First-principles data

the aqueous equilibrium [Zr(OH)2(H2O)6]²⁺ + C3H6O3 ⇌ [Zr(C3H4O3)(H2O)6]²⁺ + 2 H2O, ligand, in any protonation state: L-lactate by PBE0-D3(BJ)/SMD//B3LYP-D4 with 12 explicit outer waters (remark: not checked against measurements, and ωB97M-V/SMD's mean absolute error on binding constants is 2.5 log units) => logarithm of the equilibrium constant (log_10 K) at 25 °C 8.9
ligand-exchange equilibrium [Mo(OH)4(H2O)2] + C2H4O2 ⇌ [Mo(C2H3O2)(OH)3(H2O)2] + H2O in water, ligand, in any protonation state: acetate by ωB97M-V/SMD//B3LYP-D4 with no outer waters (remark: not checked against measurements, and ωB97M-V/SMD's mean absolute error on binding constants is 9.3 log units) => logarithm of the equilibrium constant (log_10 K) at 25 °C 5.3, Δ_rG⦵(25 °C) -30.3 kJ/mol
the aqueous equilibrium [Hf(OH)4(H2O)2] + C6H6O3 ⇌ [Hf(C6H5O3)(OH)3(H2O)] + 2 H2O, ligand, in any protonation state: maltolate by ωB97M-V/C-PCM//B3LYP-D4 with no outer waters (remark: not checked against measurements, and ωB97M-V/SMD's mean absolute error on binding constants is 9.3 log units) => logarithm of the equilibrium constant (log_10 K) at 25 °C 9.3
formation of [Ge(C3H4O3)(OH)4]²⁻ and 2 H2O from [Ge(OH)6]²⁻ and C3H6O3 in aqueous solution, ligand, in any protonation state: L-lactate by DLPNO-CCSD(T)/CBS//B3LYP-D4 plus ωB97M-V/SMD solvation with no outer waters (remark: not checked against measurements, and ωB97M-V/SMD's mean absolute error on binding constants is 9.3 log units) => logarithm of the equilibrium constant (log_10 K) at 25 °C 15.5